First-principles data

Q: What does DFT-PBEsol give for the polar Pca2₁ phase of HfO2 with 6.25 cat.% Sc and 3.12 cat.% Mo (no applied stress, random alloy modelled by one Hf29Sc2MoO64 SQS, single-domain, axis convention: 1 the longest axis, 3 parallel to P on the fluorite-referenced branch) (remark: not checked against measurements)?
A: The piezoelectric modulus e33 is -1.44 C/m², the piezoelectric modulus e31 is -1.96 C/m², the piezoelectric modulus e32 is -1.59 C/m², the piezoelectric modulus e15 is -0.30 C/m² and the piezoelectric modulus e24 is 0.70 C/m².

Q: What does r²SCAN+rVV10 give for Pca2₁ ZrO2 with 3.12% Y on cation sites and 1.56% Cl on anion sites (no applied stress, random alloy modelled by one Zr31YO63Cl SQS, single-domain, axis convention: 1 the longest axis, 3 parallel to P on the fluorite-referenced branch) (remark: not checked against measurements)?
A: The piezoelectric modulus e33 is -1.69 C/m², the piezoelectric modulus e31 is -1.71 C/m², the piezoelectric modulus e32 is -1.90 C/m², the piezoelectric modulus e15 is -0.28 C/m² and the piezoelectric modulus e24 is 0.68 C/m².

Task: estimate the DFT (LDA) result for Hf0.75Zr0.25O2:Gd (Pca2₁, 6.25% cation-site substitution, 1.56% of O sites vacant for charge balance) (no applied stress, random alloy modelled by one Hf23Zr7Gd2O63 SQS, single-domain, axis convention: 1 the longest axis, 3 parallel to P on the fluorite-referenced branch) (remark: not checked against measurements).
Answer: piezoelectric modulus e33 -1.52 C/m², piezoelectric modulus e31 -1.01 C/m², piezoelectric modulus e32 -1.42 C/m², piezoelectric modulus e15 -0.11 C/m² and piezoelectric modulus e24 0.71 C/m²

Q: What does r²SCAN+rVV10 give for HfO2:Lu (Pca2₁, 6.25% cation-site substitution, 1.56% of O sites vacant for charge balance) (ε_biax = +2%, (111) film, one Hf30Lu2O63 SQS, monodomain, axes: 1 long, 3 along P (P = 0 in fluorite)) (remark: not checked against measurements)?
A: The piezoelectric modulus e33 is -1.26 C/m², the piezoelectric modulus e31 is -2.26 C/m², the piezoelectric modulus e32 is -1.60 C/m², the piezoelectric modulus e15 is -0.36 C/m² and the piezoelectric modulus e24 is 0.63 C/m².

Q: What does DFT-r2SCAN give for the polar Pca2₁ phase of ZrO2 with 3.12 cat.% Al and 3.12 cat.% V (no applied stress, random alloy modelled by one Zr30AlVO64 SQS, single-domain, axis convention: 1 the longest axis, 3 parallel to P on the fluorite-referenced branch) (remark: not checked against measurements)?
A: The piezoelectric modulus e33 is -1.74 C/m², the piezoelectric modulus e31 is -2.64 C/m², the piezoelectric modulus e32 is -2.07 C/m², the piezoelectric modulus e15 is -0.54 C/m² and the piezoelectric modulus e24 is 0.96 C/m².

Q: What does DFT-PBEsol give for the polar Pca2₁ phase of Hf0.5Zr0.5O2 with 6.25 cat.% Sc and 6.25 cat.% P (no applied stress, random alloy modelled by one Hf14Zr14Sc2P2O64 SQS, single-domain, axis convention: 1 the longest axis, 3 parallel to P on the fluorite-referenced branch) (remark: not checked against measurements; linear only in small strains; functionals disagree widely)?
A: The piezoelectric modulus e33 is -0.46 C/m².

Task: estimate the DFT-PBEsol result for Hf0.25Zr0.75O2:Mg (Pca2₁, 6.25% cation-site substitution, 3.12% of O sites vacant for charge balance) (no applied stress, random alloy modelled by one Zr23Hf7Mg2O62 SQS, single-domain, axis convention: 1 the longest axis, 3 parallel to P on the fluorite-referenced branch) (remark: not checked against measurements).
Answer: piezoelectric modulus e33 -0.75 C/m², piezoelectric modulus e31 -0.56 C/m², piezoelectric modulus e32 -1.13 C/m², piezoelectric modulus e15 0.00 C/m² and piezoelectric modulus e24 0.75 C/m²

Q: What does DFT-HSE06 give for polar orthorhombic (Pca21) Hf0.5Zr0.5O2 with Y on 6.25% of the cation sites and Cl on 3.12% of the anion sites (stress-free, one quasi-random Hf15Zr15Y2O62Cl2 cell, single domain, axis 1 the long one and 3 along the polarization as counted from fluorite) (remark: not checked against measurements)?
A: The piezoelectric modulus e33 is -1.57 C/m², the piezoelectric modulus e31 is -2.13 C/m², the piezoelectric modulus e32 is -1.77 C/m², the piezoelectric modulus e15 is -0.35 C/m² and the piezoelectric modulus e24 is 0.47 C/m².

Task: estimate the DFT (LDA) result for Zr-substituted wurtzite ZnO (cation-site fraction 2.08%) with compensating cation vacancies (cation-site fraction 2.08%) (fully relaxed, single Zn46ZrO48 SQS, single domain) (remark: not checked against measurements).
Answer: piezoelectric modulus e33 1.42 C/m², piezoelectric modulus e31 -0.64 C/m², piezoelectric modulus e15 -0.49 C/m² and effective e31 of a clamped film -1.38 C/m²

Q: What does DFT-r2SCAN give for Al,Y-codoped polar orthorhombic (Pca2_1) HfO2 with Al on 3.12% and Y on 3.12% of the cation sites and compensating vacancies on 1.56% of the O sites (no applied stress, random alloy modelled by one Hf30AlYO63 SQS, single-domain, axis convention: 1 the longest axis, 3 parallel to P on the fluorite-referenced branch) (remark: not checked against measurements)?
A: The piezoelectric modulus e33 is -1.33 C/m², the piezoelectric modulus e31 is -1.98 C/m², the piezoelectric modulus e32 is -1.40 C/m², the piezoelectric modulus e15 is -0.30 C/m² and the piezoelectric modulus e24 is 0.64 C/m².

Task: estimate the r²SCAN+rVV10 result for wurtzite ZnO with Ca on 25% of the cation sites ((0001) film at -2% biaxial strain, one quasi-random Zn36Ca12O48 cell, single domain) (remark: not checked against measurements).
Answer: piezoelectric modulus e33 1.46 C/m², piezoelectric modulus e31 -0.70 C/m², piezoelectric modulus e15 -0.58 C/m² and effective e31 of a clamped film -1.64 C/m²

Task: estimate the DFT-PBEsol result for the polar Pca2₁ phase of HfO2 with 6.25 cat.% Mg and 12.5 cat.% Nb (no applied stress, random alloy modelled by one Hf26Nb4Mg2O64 SQS, single-domain, axis convention: 1 the longest axis, 3 parallel to P on the fluorite-referenced branch) (remark: not checked against measurements).
Answer: piezoelectric modulus e33 -1.39 C/m², piezoelectric modulus e31 -2.07 C/m², piezoelectric modulus e32 -1.60 C/m², piezoelectric modulus e15 -0.27 C/m² and piezoelectric modulus e24 0.69 C/m²

Q: What does r²SCAN+rVV10 give for wurtzite ZnO with Na on 16.7% of the cation sites and In on 16.7% of the cation sites (stress-free, one quasi-random Zn32Na8In8O48 cell, single domain) (remark: not checked against measurements; the gap is narrow, which makes responses unsure)?
A: The piezoelectric modulus e33 is 1.73 C/m², the piezoelectric modulus e31 is -0.66 C/m², the piezoelectric modulus e15 is -0.56 C/m² and the effective e31 of a clamped film is -1.88 C/m².

Task: estimate the DFT-PBEsol result for the polar Pca2₁ phase of ZrO2 with 3.12 cat.% Ba and 3.12 cat.% W (no applied stress, random alloy modelled by one Zr30BaWO64 SQS, single-domain, axis convention: 1 the longest axis, 3 parallel to P on the fluorite-referenced branch) (remark: not checked against measurements).
Answer: piezoelectric modulus e33 -1.89 C/m², piezoelectric modulus e31 -2.39 C/m², piezoelectric modulus e32 -1.82 C/m², piezoelectric modulus e15 -0.30 C/m² and piezoelectric modulus e24 0.86 C/m²

Q: What does DFT (LDA) give for Pca2₁ ZrO2 with 6.25% V on cation sites and 3.12% N on anion sites (no applied stress, random alloy modelled by one Zr30V2O62N2 SQS, single-domain, axis convention: 1 the longest axis, 3 parallel to P on the fluorite-referenced branch) (remark: not checked against measurements; functionals disagree widely)?
A: The piezoelectric modulus e33 is -2.49 C/m².

Task: estimate the DFT (LDA) result for Pca2₁ ZrO2 with 3.12% Al on cation sites and 1.56% H on anion sites (no applied stress, random alloy modelled by one Zr31AlO63H SQS, single-domain, axis convention: 1 the longest axis, 3 parallel to P on the fluorite-referenced branch) (remark: not checked against measurements).
Answer: piezoelectric modulus e33 -1.94 C/m², piezoelectric modulus e31 -1.27 C/m², piezoelectric modulus e32 -1.76 C/m², piezoelectric modulus e15 -0.19 C/m² and piezoelectric modulus e24 0.79 C/m²

Task: estimate the DFT-PBEsol result for Hf0.25Zr0.75O2:Sr (Pca2₁, 6.25% cation-site substitution, 3.12% of O sites vacant for charge balance) (no applied stress, random alloy modelled by one Zr23Hf7Sr2O62 SQS, single-domain, axis convention: 1 the longest axis, 3 parallel to P on the fluorite-referenced branch) (remark: not checked against measurements).
Answer: piezoelectric modulus e33 -1.41 C/m², piezoelectric modulus e31 -1.15 C/m², piezoelectric modulus e32 -1.83 C/m², piezoelectric modulus e15 -0.28 C/m² and piezoelectric modulus e24 0.58 C/m²

Task: estimate the DFT-r2SCAN result for the polar Pca2₁ phase of Hf0.5Zr0.5O2 with 12.5 cat.% La and 6.25 cat.% Mo (no applied stress, random alloy modelled by one Hf13Zr13La4Mo2O64 SQS, single-domain, axis convention: 1 the longest axis, 3 parallel to P on the fluorite-referenced branch) (remark: not checked against measurements).
Answer: piezoelectric modulus e33 -1.82 C/m², piezoelectric modulus e31 -2.80 C/m², piezoelectric modulus e32 -1.44 C/m², piezoelectric modulus e15 -0.30 C/m² and piezoelectric modulus e24 0.54 C/m²

Task: estimate the DFT (LDA) result for the polar Pca2₁ phase of HfO2 with 3.12 cat.% Sr and 6.25 cat.% Ta (no applied stress, random alloy modelled by one Hf29Ta2SrO64 SQS, single-domain, axis convention: 1 the longest axis, 3 parallel to P on the fluorite-referenced branch) (remark: not checked against measurements).
Answer: piezoelectric modulus e33 -1.48 C/m², piezoelectric modulus e31 -1.36 C/m², piezoelectric modulus e32 -1.36 C/m², piezoelectric modulus e15 -0.14 C/m² and piezoelectric modulus e24 0.75 C/m²

Task: estimate the DFT-HSE06 result for the polar Pca2₁ phase of ZrO2 with 6.25 cat.% Ge and 6.25 cat.% Sn (no applied stress, random alloy modelled by one Zr28Ge2Sn2O64 SQS, single-domain, axis convention: 1 the longest axis, 3 parallel to P on the fluorite-referenced branch) (remark: not checked against measurements; the polar phase is strongly distorted).
Answer: piezoelectric modulus e33 -2.83 C/m², piezoelectric modulus e31 -3.82 C/m², piezoelectric modulus e32 -2.77 C/m², piezoelectric modulus e15 -0.61 C/m² and piezoelectric modulus e24 0.62 C/m²

Task: estimate the DFT-HSE06 result for Na/B co-substituted wurtzite ZnO with cation-site fractions of 8.33% Na and 8.33% B (fully relaxed, single Zn40Na4B4O48 SQS, single domain) (remark: not checked against measurements).
Answer: piezoelectric modulus e33 1.35 C/m², piezoelectric modulus e31 -0.44 C/m², piezoelectric modulus e15 -0.38 C/m² and effective e31 of a clamped film -1.10 C/m²

Task: estimate the r²SCAN+rVV10 result for Be/Ge co-substituted wurtzite GaN with cation-site fractions of 12.5% Be and 12.5% Ge (fully relaxed, single Ga36Be6Ge6N48 SQS, single domain) (remark: not checked against measurements).
Answer: piezoelectric modulus e33 0.63 C/m², piezoelectric modulus e31 -0.37 C/m², piezoelectric modulus e15 -0.25 C/m² and effective e31 of a clamped film -0.52 C/m²

Q: What does DFT (LDA) give for the polar Pca2₁ phase of HfO2 with 6.25 cat.% Y and 6.25 cat.% V (no applied stress, random alloy modelled by one Hf28Y2V2O64 SQS, single-domain, axis convention: 1 the longest axis, 3 parallel to P on the fluorite-referenced branch) (remark: not checked against measurements; functionals disagree widely)?
A: The piezoelectric modulus e33 is -2.19 C/m².